Simulation summary

crystal; space group; system; method; remark; E_form [eV]
Nb4IrPd3Si4; #6; neutral interstitial C, 24-atom host supercell, chemical potentials taken from the elemental phases; mBEEF; doubtful: it includes the strain energy of another functional's geometry; 1.91
Mg3HfPd4; #139; neutral missing Hf atom, 32-atom host supercell, chemical potentials taken from the elemental phases; PBEsol; -; 2.56
Co6NiSi7; #12; neutral missing Co atom (site 1 of 3), 28-atom host supercell, chemical potentials taken from the elemental phases; r²SCAN; doubtful: it includes the strain energy of another functional's geometry; 0.87
SrIrZnO5; #15; neutral missing Zn atom, 32-atom host supercell, chemical potentials taken from the elemental phases; HSE06; doubtful: it includes the strain energy of another functional's geometry; 5.29
Y3Sc2; R-3m; neutral Y vacancy (next to 3 Sc and 9 Y), 35-atom cell, Y-rich; HSE06; doubtful: it includes the strain energy of another functional's geometry; 1.71
Ta2CrC3; #164; neutral missing Cr atom, 48-atom host supercell, chemical potentials taken from the elemental phases; HSE06; doubtful: it includes the strain energy of another functional's geometry; 4.61
Sc2HfZr4Ti; #123; neutral interstitial O, 32-atom host supercell, chemical potentials taken from the elemental phases; r²SCAN; -; -6.20
La3GaO; #123; neutral missing Ga atom, 25-atom host supercell, chemical potentials taken from the elemental phases; r²SCAN; -; 1.18
RbCd4P2As; #166; neutral missing Rb atom, 32-atom host supercell, chemical potentials taken from the elemental phases; PET-OMat-S (machine-learned potential); -; 1.63
AgCu2I4; #82; neutral missing Ag atom, 35-atom host supercell, chemical potentials taken from the elemental phases; MACE-MPA-0 (machine-learned potential); -; 0.72
In2GaN3; #115; neutral missing In atom (site 2 of 3), 48-atom host supercell, chemical potentials taken from the elemental phases; r²SCAN; -; 6.10
Sr2ZnAsBi; #11; neutral interstitial Ar, 30-atom host supercell, chemical potentials taken from the elemental phases; r²SCAN; -; 1.85
Mo12PtAg2Al; #10; neutral Mo antisite on the Ag site (site 2 of 2), 32-atom host supercell, chemical potentials taken from the elemental phases; PBEsol; -; -1.21
CaSO4; #88; neutral O self-interstitial, 24-atom host supercell, chemical potentials taken from the elemental phases; MACE-MPA-0 (machine-learned potential); -; 2.14
HfZrNb2S8; #12; neutral Nb antisite on the S site (site 4 of 4), 24-atom host supercell, chemical potentials taken from the elemental phases; MACE-MPA-0 (machine-learned potential); doubtful: it includes the strain energy of another functional's geometry; 2.74
HfSnS3Te; #8; neutral missing S atom (site 6 of 6), 24-atom host supercell, chemical potentials taken from the elemental phases; HSE06+D3(BJ); doubtful: it includes the strain energy of another functional's geometry; 5.12
In2GaAl3P6; #156; neutral missing P atom (site 1 of 6), 36-atom host supercell, chemical potentials taken from the elemental phases; HSE06; doubtful: it includes the strain energy of another functional's geometry; 2.86
SrCaGa4; #216; neutral Sr antisite on the Ca site, 48-atom host supercell, chemical potentials taken from the elemental phases; HSE06; doubtful: it includes the strain energy of another functional's geometry; 0.09
LiRuF6; P312; neutral H interstitial, 24-atom cell, from the pure elements; LDA; -; -1.35
Rh4ZnGe2; P4/mmm; neutral Zn vacancy, 28-atom cell, from the pure elements; r²SCAN; -; 1.24
Y2CrAgC; #123; neutral missing Y atom, 30-atom host supercell, chemical potentials taken from the elemental phases; PBEsol; -; 4.20
Fe7Pt; #229; neutral missing Fe atom (next to 8 Fe), Pt-rich environment, 32 atoms per supercell; PBEsol; -; 2.16
VPt6Pd; #123; neutral missing Pt atom (next to 2 Pd, 8 Pt and 2 V), 32-atom host supercell, chemical potentials taken from the elemental phases; PBEsol; -; 1.64
Al8PAs5Sb2; #6; neutral Al self-interstitial, 48-atom host supercell, chemical potentials taken from the elemental phases; r²SCAN; doubtful; 3.27
Ba2Pt6GaAs; #166; neutral Ba self-interstitial, 30-atom host supercell, chemical potentials taken from the elemental phases; PBEsol; -; 1.25
NbRhCo2; #123; neutral Nb antisite on the Rh site, 32-atom host supercell, chemical potentials taken from the elemental phases; r2SCAN+SOC; -; 1.53
Zn4S2SeTe; #25; neutral Se antisite on the Te site, 32-atom host supercell, chemical potentials taken from the elemental phases; MACE-MPA-0+D3(BJ) (machine-learned potential); -; -0.76
RbLuO2; #194; neutral interstitial Li, 32-atom host supercell, chemical potentials taken from the elemental phases; PBEsol+D3(BJ); doubtful: it includes the strain energy of another functional's geometry; 1.90
ZrTi6Sn4; #166; neutral Sn self-interstitial, 33-atom host supercell, chemical potentials taken from the elemental phases; r2SCAN+D3(BJ)-ATM; -; 3.48
Ir2CuZn; #99; neutral missing Cu atom, 32-atom host supercell, chemical potentials taken from the elemental phases; PBEsol; -; 1.20
RbFeSe2; C2/c; neutral Rb vacancy, 32-atom cell, from the pure elements; PBEsol; -; 2.68
La2Ni4GeP3; #99; neutral P antisite on the Ni site (next to 2 Ge and 2 P), 30-atom host supercell, chemical potentials taken from the elemental phases; PET-OMat-S (machine-learned potential); -; 1.74